DFT results

aqueous reaction H2O + SiH3(OSiH3) → SiH3(OH) + SiH3(OH), non-ionized species at 1 mol·L⁻¹ in pure water, solvent not modeled explicitly | ωB97M-V/SMD//B3LYP-D4 (remark: checked against only a few measurements) | ΔG at 25 °C: 6.2 kJ mol⁻¹ | reaction energy (electronic, no ZPE or thermal corrections): 16.9 kJ mol⁻¹
H2O + SiF(OH)2(OSiF3) → SiF3(OH) + SiF(OH)3 (in water), non-ionized species at 1 mol·L⁻¹ in pure water, solvent not modeled explicitly | LC-ωPBE-D3(BJ)/SMD//B3LYP-D4 (remark: checked against only a few measurements) | ΔG at 25 °C: -2.7 kJ mol⁻¹
NH2OH + Si(NH2)3(NHSiH3) → Si(NH2)3(ONH2) + SiH3(NH2) (in water), non-ionized species at 1 mol·L⁻¹ in pure water, solvent not modeled explicitly | LC-ωPBE-D3(BJ)/SMD//B3LYP-D4 (remark: checked against only a few measurements) | ΔG at 25 °C: -22.6 kJ mol⁻¹
NH2OH + Ge(OH)2(SiH3)2 → Ge(OH)2(ONH2)(SiH3) + SiH4 (in water), non-ionized species at 1 mol·L⁻¹ in pure water, solvent not modeled explicitly | LC-ωPBE-D3(BJ)/SMD//B3LYP-D4 (remark: checked against only a few measurements) | ΔG at 25 °C: -25.1 kJ mol⁻¹
HCl + GeH2(GeH3)2 → GeHCl(GeH3)2 + H2 (in water), non-ionized species at 1 mol·L⁻¹ in pure water, solvent not modeled explicitly | LC-ωPBE-D3(BJ)/SMD//B3LYP-D4 (remark: checked against only a few measurements) | ΔG at 25 °C: -44.9 kJ mol⁻¹
aqueous reaction HF + H8O6Si4 (SMILES O[Si]1(O)O[SiH2]O[SiH2]O[SiH2]O1) → SiF(OH)2(OSiH2OSiH2OSiH2OH), non-ionized species at 1 mol·L⁻¹ in pure water, solvent not modeled explicitly | r2SCAN-D4/SMD//B3LYP-D4 (remark: checked against only a few measurements; the continuum hydrates HF too weakly) | ΔG at 25 °C: -10.5 kJ mol⁻¹
the aqueous reaction Si(OH)2(NH2)(N(SiH3)2) + H3PO4 → Si(OH)2(NH2)(OP(O)(OH)2) + SiH3(NHSiH3), undissociated molecules at 1 mol/L in pure water, no explicit solvent | LC-ωPBE-D3(BJ)/SMD//B3LYP-D4 (remark: checked against only a few measurements) | ΔG at 25 °C: -45.0 kJ mol⁻¹
Si(OH)2(OSiH3)(CH2CH2CH3) + H2O → Si(OH)3(CH2CH2CH3) + SiH3(OH) (in water), non-ionized species at 1 mol·L⁻¹ in pure water, solvent not modeled explicitly | ωB97M-V/C-PCM//B3LYP-D4 (remark: checked against only a few measurements) | ΔG at 25 °C: 7.3 kJ mol⁻¹
aqueous reaction CH6O6Si4 (SMILES C[Si]12O[SiH]3O[SiH](O[SiH](O3)O1)O2) + H3PO4 → CH9O10PSi4 (SMILES C[Si]1(OP(=O)(O)O)O[SiH]2O[SiH](O)O[SiH](O2)O1), non-ionized species at 1 mol·L⁻¹ in pure water, solvent not modeled explicitly | PBE0-D3(BJ)/SMD//B3LYP-D4 (remark: checked against only a few measurements) | ΔG at 25 °C: -55.3 kJ mol⁻¹
HF + GeH(SiH3)3 → GeHF(SiH3)2 + SiH4 (in water), non-ionized species at 1 mol·L⁻¹ in pure water, solvent not modeled explicitly | ωB97M-V/C-PCM//B3LYP-D4 (remark: checked against only a few measurements) | ΔG at 25 °C: -24.1 kJ mol⁻¹
reaction SiF3(CH3) + H3PO4 → CH4 + SiF3(OP(O)(OH)2) in water, non-ionized species at 1 mol·L⁻¹ in pure water, solvent not modeled explicitly | ωB97M-V/C-PCM//B3LYP-D4 (remark: checked against only a few measurements) | ΔG at 25 °C: -65.6 kJ mol⁻¹
the aqueous reaction CH3C(O)OOH + SiHF3 → CH3COOH + SiF3(OH), undissociated molecules at 1 mol/L in pure water, no explicit solvent | DLPNO-CCSD(T)/CBS//B3LYP-D4 plus ωB97M-V/SMD solvation (remark: checked against only a few measurements) | ΔG at 25 °C: -456.4 kJ mol⁻¹
aqueous reaction H15FSi10 (SMILES F[Si]12[SiH2][SiH]3[SiH2][SiH]([SiH2][SiH]([SiH2]3)[SiH2]1)[SiH2]2) + H2O → H17FOSi10 (SMILES O[Si]1(F)[SiH2][SiH]2[SiH2][SiH]([SiH3])[SiH2][SiH]([SiH2]2)[SiH2]1), non-ionized species at 1 mol·L⁻¹ in pure water, solvent not modeled explicitly | LC-ωPBE-D3(BJ)/SMD//B3LYP-D4 (remark: checked against only a few measurements) | ΔG at 25 °C: -45.9 kJ mol⁻¹
H2O + GeF3(OSiH3) → SiH3(OH) + GeF3(OH) (in water), non-ionized species at 1 mol·L⁻¹ in pure water, solvent not modeled explicitly | DLPNO-CCSD(T)/CBS//B3LYP-D4 plus ωB97M-V/SMD solvation (remark: checked against only a few measurements) | ΔG at 25 °C: -6.1 kJ mol⁻¹
H2O2 + Si(SiH3)2(OSiH3)2 → H2O + Si(SiH3)(OSiH3)3 (in water), non-ionized species at 1 mol·L⁻¹ in pure water, solvent not modeled explicitly | ωB97M-V/SMD//B3LYP-D4 (remark: checked against only a few measurements) | ΔG at 25 °C: -549.4 kJ mol⁻¹ | reaction energy (electronic, no ZPE or thermal corrections): -566.6 kJ mol⁻¹
the aqueous reaction HF + Si(OH)3(OSiF(OH)2) → SiF2(OH)2 + Si(OH)4, undissociated molecules at 1 mol/L in pure water, no explicit solvent | LC-ωPBE-D3(BJ)/SMD//B3LYP-D4 (remark: checked against only a few measurements; the continuum hydrates HF too weakly) | ΔG at 25 °C: -23.7 kJ mol⁻¹
the aqueous reaction HF + GeCl3(OGeH3) → GeFCl3 + GeH3(OH), undissociated molecules at 1 mol/L in pure water, no explicit solvent | ωB97M-V/SMD//B3LYP-D4 (remark: checked against only a few measurements; the continuum hydrates HF too weakly) | ΔG at 25 °C: -0.8 kJ mol⁻¹ | reaction energy (electronic, no ZPE or thermal corrections): 4.7 kJ mol⁻¹
step SiF(NH2)2(N(SiH3)2) + H2O → SiF(OH)(NH2)2 + SiH3(NHSiH3) in aqueous medium, non-ionized species at 1 mol·L⁻¹ in pure water, solvent not modeled explicitly | ωB97M-V/C-PCM//B3LYP-D4 (remark: checked against only a few measurements) | ΔG at 25 °C: -43.6 kJ mol⁻¹
aqueous reaction H2O + H4O6Si2 (SMILES O[Si]1(O)O[Si](O)(O)O1) → Si(OH)3(OSi(OH)3), non-ionized species at 1 mol·L⁻¹ in pure water, solvent not modeled explicitly | PBE0-D3(BJ)/SMD//B3LYP-D4 (remark: checked against only a few measurements) | ΔG at 25 °C: -73.6 kJ mol⁻¹
H2O + S(GeH3)(GeH2OH) → GeH2(OH)2 + SH(GeH3) (in water), non-ionized species at 1 mol·L⁻¹ in pure water, solvent not modeled explicitly | PBE0-D3(BJ)/SMD//B3LYP-D4 (remark: checked against only a few measurements) | ΔG at 25 °C: 15.7 kJ mol⁻¹
transformation of CH3COOH + Si(NH2)4 into Si(NH2)3(OC(O)(CH3)) + NH3 with H2O as the solvent, non-ionized species at 1 mol·L⁻¹ in pure water, solvent not modeled explicitly | ωB97M-V/SMD//B3LYP-D4 (remark: checked against only a few measurements) | ΔG at 25 °C: -38.4 kJ mol⁻¹ | reaction energy (electronic, no ZPE or thermal corrections): -38.3 kJ mol⁻¹
exchange reaction Hf(OH)3(OHf(OH)3) + H3PO4 → P(O)(OH)2(OHf(OH)3) + Hf(OH)4 in aqueous medium, non-ionized species at 1 mol·L⁻¹ in pure water, solvent not modeled explicitly | PBE0-D3(BJ)/SMD//B3LYP-D4 (remark: checked against only a few measurements) | ΔG at 25 °C: -20.7 kJ mol⁻¹
the aqueous reaction CH3C(O)OOH + Ge(OH)(GeH3)(SiH3)2 → CH3COOH + Ge(OH)(GeH3)(SiH3)(OSiH3), undissociated molecules at 1 mol/L in pure water, no explicit solvent | r2SCAN-D4/SMD//B3LYP-D4 (remark: checked against only a few measurements) | ΔG at 25 °C: -427.4 kJ mol⁻¹
transformation of Si(OH)3(CH3) + H3PO4 into Si(OH)2(CH3)(OP(O)(OH)2) + H2O with H2O as the solvent, non-ionized species at 1 mol·L⁻¹ in pure water, solvent not modeled explicitly | LC-ωPBE-D3(BJ)/SMD//B3LYP-D4 (remark: checked against only a few measurements) | ΔG at 25 °C: -1.9 kJ mol⁻¹